Calculated properties

compound; symmetry; system; method; calculated band gap E_g [eV]
Ba2SrCu3As3; R32; R32 order with 58% unlike pairs; r2SCAN+SOC; 0.00